CoMgAs<sub>2</sub>O<sub>7</sub> [C2] by r2SCAN+U => total magnetic moment per atom 0.0 μ_B/atom
GaNb<sub>4</sub>C<sub>2</sub> [P6<sub>3</sub>/mmc] by r²SCAN => B<sub>0</sub> 209 GPa
Zr2Ta3Ge4 [Pnma] by r²SCAN => B<sub>0</sub> 174 GPa
TlAsO<sub>2</sub> [Cc] by r²SCAN => D<sub>calc</sub> 6.62 g/cc, energy relative to the most stable decomposition products -6 meV/atom, cohesion energy 3.81 eV per atom
Ti<sub>8</sub>C<sub>4</sub>O<sub>3</sub> [C2/m] by r²SCAN => total magnetic moment per atom 0.0 μ_B/atom
CaO by HSE => modulus of elasticity (HSE06) 196 GPa, shear modulus G 80.4 GPa, volumetric elastic modulus 115 GPa, minimum shear modulus 79.7 GPa, Pugh's ratio B/G 1.42; vs experiment: Young's modulus = 200 GPa (ceramic), shear modulus = 81.2 GPa (lime, 298 K, isotropic average), bulk modulus = 111 GPa (lime, 298 K, isothermal)
Y<sub>4</sub>SbTe<sub>3</sub> [I4/mmm] by r2SCAN+rVV10 => average volume per atom 29 Å^3/atom
ordered MoTe<sub>0.5</sub>S<sub>1.5</sub> [P3m1] by r2SCAN+rVV10 => D<sub>calc</sub> 5.84 g/cc, energy relative to the most stable decomposition products 55 meV/atom, cohesion energy 4.72 eV per atom
La3Al5O12 [Ia-3d] by G0W0 with the Bethe-Salpeter equation (from r2SCAN) => calculated exciton binding energy included in the optical gap 0.68 eV
Tl4SiS4 [Cc] by a photovoltaic cell's simulation (drift-diffusion, with HSE06's gap and AMSET on r2SCAN's bands) => open-circuit voltage under 405 nm laser illumination 1.86 V
Ni<sub>9</sub>Mg<sub>2</sub>La [R-3m] by r2SCAN+DMFT at 600 K with a fixed double counting, paramagnetic => E<sub>g</sub> (DMFT, paramagnetic) 0.0 eV, maximum instantaneous local moment along a single axis (DMFT) 0.98 μ_B, largest screened local moment along one axis from paramagnetic DMFT 0.14 μ_B
Pt<sub>3</sub>NiLaB [P6/mmm] by r²SCAN => shear modulus G 77.2 GPa, elastic modulus (E) 203 GPa